Sr2OPo (space group P4/nmm), neutral O vacancy, 32-atom cell by optB86b-vdW (remark: doubtful) -> net spin magnetization integrated over the cell 0.237 μ_B, maximum site-projected spin moment 0.011 μ_B